Computed values

| Crystal | Space group | System | Functional | E_form [eV per atom] | experiment |
|---|---|---|---|---|---|
| monoclinic LiRuO3 | C2/c | - | r²SCAN | -1.46 | - |
| tetragonal Fe2IrAl2 | I4/mmm | - | r²SCAN | -0.54 | - |
| rhombohedral TlScO2 | R-3m | - | r²SCAN | -2.55 | - |
| tetragonal NaGaTe2 | I4/mcm | - | r²SCAN | -0.72 | - |
| MgO | Fm-3m | - | r²SCAN | -3.00 | formation enthalpy = -612 kJ/mol (298 K) |
| tetragonal GdCuHg2Cd12S16 | I-42m | - | r2SCAN+rVV10 | -0.77 | - |
| trigonal Zr33PdAu11C30 | P-3 | - | r²SCAN | -0.85 | - |
| BaIn2SiSeS5 | P31 | - | HSE06+D3 | -1.11 | - |
| hexagonal NaZr3O2N2 | P6_3/mmc | - | r²SCAN | -2.34 | - |
| triclinic ScPaHf23Si7O64 | P1 | spin polarisation off | r²SCAN | -3.60 | - |
| LiAg3Se2 | Pn-3m | - | r2SCAN+rVV10 | -0.39 | - |
| hexagonal UAuSn | P6_3mc | - | r²SCAN | -0.48 | - |
| tetragonal HfPd4PtPb2 | I4/mmm | - | r²SCAN | -0.56 | - |
| trigonal ThB2O5 | P321 | - | PBE0 | -3.05 | - |
| TaVO2F6 | Amm2 | - | r2SCAN+rVV10 | -3.17 | - |
| double perovskite Sr2YRuO6 | - | - | r²SCAN | -2.73 | - |
| orthorhombic K2VSbS5 | Pnma | - | r2SCAN+rVV10 | -1.04 | - |
| tetragonal HfPt6Ag | P4/mmm | - | r²SCAN | -0.60 | - |
| orthorhombic ordered In0.25Al0.75N | Pmn2_1 | - | HSEsol | -1.19 | - |
| rhombohedral MgIn4Te4 | R-3m | - | GGA-PBEsol | -0.35 | - |
| orthorhombic Ni7GeN | Pmma | - | r²SCAN | -0.02 | - |
| monoclinic Ta2NiS6 | C2/m | - | r2SCAN+rVV10 | -0.98 | - |
| orthorhombic SrBi2Se4 | Pnma | - | r2SCAN+rVV10 | -0.99 | - |
| half-Heusler LiMgSb | - | - | r2SCAN+rVV10 | -0.47 | - |